First-principles data

compound; system; method; remark; lower bound on the transition state's imaginary frequency [cm-1]
Si(111), with one H on each top Si atom; etch step (*Si)3SiH + Br(g) → (*Si)3Si• + HBr(g) (Br• taking H), 1.15 nm² cell; r2SCAN+rVV10; "the saddle may be that of another motion; so low a frequency is only rough"; 14
amorphous SiO2 with 1.4 free OH per nm²; "etch step (*O)SiF3 + HF(g) + HF(g) → *OH + HF(g) + SiF4(g) (HF breaking the last Si-O back bond, with a second HF as the proton's relay; once the site has reacted with 2 HF), at the Si that starts bonded to F at 1.56, F at 1.57, F at 1.58 and O at 1.59 Å, whose 1.59 Å bond breaks, 1.45 nm² cell"; r2SCAN+rVV10; "one patch of a glass that a learned potential made; one site of one small amorphous model; the surface is metastable, as it has a lower form"; 631
bare wurtzite ZnO(10-10); reaction ZrCl4 → ZrCl3* + Cl* (dissociative adsorption), 1.34 nm² cell; r2SCAN+rVV10; so low a frequency is only rough; 79